First-principles data

Calculations on a Dy substitutional on Rb (Dy_Rb) in Rb2SbB3O8 in P21/c (site multiplicity 4, Wyckoff letter e, coordinates 0.21 0.1 0.42) with r²SCAN with HSE06 band edges (remark: further charges may be stable; 4f levels left out) yield a transition level above valence band (+2/0) of 2.88 eV and a transition level below conduction band (+2/0) of 2.79 eV. Calculations on S on Si's site next to interstitial Ni in diamond cubic Si in Fd-3m with hybrid DFT (HSE06) (remark: S_Si–Ni_i(-1) has rearranged away from the named sites; S_Si–Ni_i(-2) has rearranged away from the named sites; at or just beyond a band edge in HSE06) yield a transition level above valence band (-1/-2) of 1.21 eV and a transition level below conduction band (-1/-2) of -0.07 eV. Calculations on a vacancy on the Sn sublattice (V_Sn) in SnCuTb3S7 in P63 with hybrid DFT (HSE06) (remark: 4f levels left out) yield a transition level above valence band (-2/-4) of 1.87 eV and a transition level below conduction band (-2/-4) of 0.69 eV. With hybrid DFT (HSE06), we obtain for a Gd substitutional on Zn (Gd_Zn) in ZnMg3O4 in P4/mmm (remark: 4f levels left out) a transition level above valence band (+1/0) of 4.49 eV and a transition level below conduction band (+1/0) of 0.03 eV. Calculations on a Ti substitutional on Ta (Ti_Ta) in NbTa3Li4O12 in R3 (site 3a: 0 0 0.89) with hybrid DFT (HSE06) (remark: further charges may be stable) yield a transition level above valence band (+3/-1) of 1.27 eV and a transition level below conduction band (+3/-1) of 3.92 eV. With hybrid DFT (HSE06), we obtain for the Al-Nb pair (Al_Ti–Nb_Ti) in anatase TiO2 (remark: the host may rearrange around Al_Ti–Nb_Ti(+2)) a transition level above valence band (+2/+1) of 0.56 eV and a transition level below conduction band (+2/+1) of 3.09 eV. Calculations on the Nb-F pair (Nb_Hf–F_i) in monoclinic HfO2 in P21/c with DFT (r2SCAN) (remark: Nb_Hf–F_i can rearrange into a lower defect) yield a transition level above valence band (+1/0) of 0.39 eV, a transition level above valence band (0/-1) of 3.31 eV and a transition level above valence band (-1/-2) of 3.92 eV. Calculations on a Cl substitutional on O (Cl_O) in Li2GeO3 in Cmc21 (at (0.15, 0.18, 0.4) on the 8b Wyckoff position) with hybrid DFT (HSE06) yield a transition level above valence band (+1/-1) of 4.27 eV and a transition level below conduction band (+1/-1) of 1.40 eV. With r²SCAN with HSE06 band edges, we obtain for N on In's site in InGa3N4 in P3m1 a transition level above valence band (+2/+1) of 0.44 eV, a transition level below conduction band (+2/+1) of 1.42 eV, a transition level above valence band (+1/0) of 1.30 eV and a transition level below conduction band (+1/0) of 0.56 eV. With r²SCAN with HSE06 band edges, we obtain for a Li substitutional on Hg (Li_Hg) in Hg3Cu6As4S12 in R3 a transition level above valence band (0/-1) of 0.04 eV and a transition level below conduction band (0/-1) of 1.21 eV. Calculations on a native N interstitial (N_i) in SrS2C2N2 in C2/c with hybrid DFT (HSE06) yield a transition level above valence band (-2/-3) of 4.23 eV and a transition level below conduction band (-2/-3) of 0.78 eV. With hybrid DFT (HSE06), we obtain for K on Ba's site in BaMg2P2 in P-3m1 a transition level above valence band (0/-1) of 0.05 eV and a transition level below conduction band (0/-1) of 1.74 eV. With hybrid DFT (HSE06), we obtain for a Br substitutional on S (Br_S) in NbS3 in P21/c (site multiplicity 4, Wyckoff letter e, coordinates 0.13 0.07 0.92) a transition level above valence band (+1/0) of 0.17 eV, a transition level below conduction band (+1/0) of 0.93 eV, a transition level above valence band (0/-1) of 0.61 eV and a transition level below conduction band (0/-1) of 0.49 eV. Calculations on the Ga-Si pair (Ga_Al–Si_Al) in w-AlN with DFT (r2SCAN) yield a transition level above valence band (+1/-1) of 4.83 eV. With r²SCAN+rVV10 with HSE06 band edges, we obtain for a N substitutional on S (N_S) in Cd4SeS3 in Pmn21 (site 2a: 0 0.83 0.11) a transition level above valence band (0/-1) of 0.61 eV and a transition level below conduction band (0/-1) of 1.43 eV. Calculations on S on C's site next to interstitial O in 4H-SiC in P63mc with DFT (r2SCAN) (remark: S_C–O_i(+2) is lower with its parts further apart) yield a transition level above valence band (+2/0) of 0.96 eV. Calculations on O on Sb's site in ZnAlSbTe in R3m with r²SCAN+rVV10 with HSE06 band edges yield a transition level above valence band (+1/-1) of 0.81 eV, a transition level below conduction band (+1/-1) of 1.24 eV, a transition level above valence band (-1/-3) of 2.00 eV and a transition level below conduction band (-1/-3) of 0.05 eV. Calculations on Ca on the Ga site (Ca_Ga) in GaCa6N5 in P63/mcm with r²SCAN with HSE06 band edges yield a transition level above valence band (+3/+2) of 0.20 eV, a transition level below conduction band (+3/+2) of 1.43 eV, a transition level above valence band (+2/0) of 0.80 eV, a transition level below conduction band (+2/0) of 0.83 eV, a transition level above valence band (0/-1) of 0.82 eV and a transition level below conduction band (0/-1) of 0.81 eV. With PBE0, we obtain for C on O's site next to interstitial H in bixbyite In2O3 in Ia-3 (remark: C_O–H_i(+7) may not be converged; the host may rearrange around C_O–H_i(+5); C_O–H_i(+5) may not be converged) a transition level above valence band (+7/+5) of 1.52 eV. Calculations on a Sn substitutional on Bi (Sn_Bi) in tetragonal BiOCl in P4/nmm with hybrid DFT (HSE06) yield a transition level above valence band (+1/-1) of 2.08 eV and a transition level below conduction band (+1/-1) of 1.50 eV. With hybrid DFT (HSE06), we obtain for N on Te's site in Zn2TeSe in P3m1 a transition level above valence band (0/-1) of 0.08 eV and a transition level below conduction band (0/-1) of 1.42 eV. Calculations on a native Si interstitial (Si_i) in Si2ON2 in Cmc21 with r²SCAN with HSE06 band edges yield a transition level above valence band (+3/+2) of 0.49 eV, a transition level below conduction band (+3/+2) of 6.11 eV, a transition level above valence band (+2/+1) of 2.64 eV, a transition level below conduction band (+2/+1) of 3.97 eV, a transition level above valence band (+1/0) of 3.90 eV and a transition level below conduction band (+1/0) of 2.71 eV. Calculations on F on Se's site in Zn4SeS3 in P-43m with DD-RSH-CAM yield a transition level above valence band (+1/-1) of 2.87 eV and a transition level below conduction band (+1/-1) of 0.89 eV. Calculations on a Cr substitutional on Sn (Cr_Sn) in wurtz-kesterite SnCdAg2S4 with hybrid DFT (HSE06) yield a transition level above valence band (0/-1) of 1.12 eV and a transition level below conduction band (0/-1) of 0.46 eV.